Simulation summary

At the HSE06 hybrid DFT level, a Zr_Ir⁰ center in Zr₄IrGa in P4/mcc (simulation box of 24 atoms) shows a N(E) within ~0.4 eV of E_F of 0.901 states/eV per atom.
At the DFT (PBEsol) level, a Be_Ge center (site 1 of 2) in Pt₂Ge in P31m (1 in every 9 substituted) shows a N(E) within ~0.4 eV of E_F of 0.340 states/eV per atom.
According to BEEF-vdW, La4CoSb2 in Cmmm has a N(E) within ~0.4 eV of E_F of 0.792 states/eV per atom.
At the DFT-LDA level, Sc₄C₃ in I4̄3d (remark: doubtful: it includes the strain energy of another functional's geometry) shows an enthalpy of formation of -0.6 eV/atom.
At the PET-OMat-S (machine-learned potential) level, the CuInGa₃ (0 1 0) surface in P2₁/m (film 5.8 angstroms in thickness) shows a surface formation energy of 0.5 J/m^2.
At the r2SCAN+SOC level, YZnGa₃ in I4mm shows an atomic volume of 18 A^3/atom.
According to DFT (PBEsol), HfMoSi in P6̄2m has a lowest q = 0 optical phonon frequency ν_opt (minus sign if imaginary) of 77.92 cm⁻¹.
According to MS0, B20 PtAl in P213 has a N(E) within ~0.4 eV of E_F of 0.227 states/eV per atom.
According to HSE06 hybrid DFT, an Ag_Zn⁰ center (site 2 of 3) in Ba₂MgAg₃Zn₄ in P4̄m2 (simulation box of 30 atoms) has a N(E) within ~0.4 eV of E_F of 0.467 states/eV per atom.
According to BEEF-vdW, As substituting for Ge (4-fold site) in Y2Pd4GaGe3 in C222 (1 in 9) (remark: doubtful: it includes the strain energy of another functional's geometry) has a substitution energy of 0.1 eV.
According to DFT (PBEsol), a Cd_Al center in Co₂FeAl in Fm3̄m (1 in every 8 substituted) (remark: doubtful) has a net spin magnetization integrated over the cell of 38.95 Bohr magnetons.
According to r2SCAN meta-GGA, Pt4S2Se3Te3 in Cm (remark: doubtful: it includes the strain energy of another functional's geometry) has an enthalpy of formation of -0.4 eV/atom.
According to DFT-LDA, the (11-20) surface of ZrTi3C2S2 in P3m1 (6.5 Å film) has a work function of 4.0 eV.
At the r2SCAN meta-GGA level, MgZn₇SeTe₇ in Pmm2 shows a bulk modulus K of 50 GPa.
At the HSE06 hybrid DFT level, the (100) surface of TiNb7 in I4/mmm (6.9 Å film) shows a N(E) within ~0.2 eV of E_F of 0.982 states/eV per atom.
According to PET-OMat-S (machine-learned potential), NbNi₂Zn₃ in P4/mmm has an enthalpy of formation of -0.2 eV/atom.